Simulation summary

At the PBEsol level, Cl$_{4}$IRb$_{5}$(100) (No. 12) (13.7 Å film) shows an ionisation energy of 4.40 eV.